* monoclinic gallium tin tantalum oxide (GaSn2TaO8) [P2]: DFT-r2SCAN Fröhlich coupling constant for electrons 1.33, Fröhlich polaron binding energy for electrons 102.1 meV, hole Fröhlich coupling constant α 5.26, hole Fröhlich polaron binding energy E_pol 428.7 meV, clamped-ion dielectric constant ε_∞ for polaron modeling 4.47, total (electronic + ionic) dielectric constant used for polaron modeling 17.7
* tetragonal Cs2CdGeTe4 [I-42m]: r²SCAN+rVV10 modulus of rigidity 10 GPa, modulus of elasticity 25.5 GPa
* cubic magnesium iridium hydride (Mg2IrH6) [Fm-3m]: DFT-r2SCAN logarithmic moment ω_log of the Eliashberg spectral function at the r2SCAN level 48.5 meV, clean-limit London penetration depth (r2SCAN) 89 nm, intrinsic coherence length ξ_0 from r²SCAN 1 nm, Fermi-surface variation of the superconducting energy gap Δ calculated with r2SCAN 10 %, r2SCAN product λ⟨ω²⟩ of EPC constant and mean square phonon frequency 19101 meV²
* tetragonal Li2PbSn2 intermetallic [P4/mmm]: r²SCAN, from the optical spectrum ħω_p (Drude) 8.23 eV
* LiOsAl2 [P4/mmm]: DFT-r2SCAN theoretical density 7.45 g cm⁻³, ΔE vs. competing phases 71 meV/atom, cohesive energy of the solid 4.62 eV atom⁻¹, DOS at E_F 0.21 per eV per atom
* monoclinic Ag2ZnSiO4 [P2/c]: DFT-r2SCAN calculated energy band gap 1.58 eV
* orthorhombic yttrium germanide (YGe3) [Cmcm]: r²SCAN+rVV10 magnetic moment per atom 0.00 μ_B/atom
* cubic niobium ruthenium carbide (NbRu3C) [Pm-3m]: DFT-r2SCAN total solar absorptance of a smooth, flat surface 41 %, LSPR quality factor −ε′/ε″ (λ = 633 nm) 0.00, reflectivity at 633 nm 58 %, visible light transmittance of a film 10 nm thick 8 %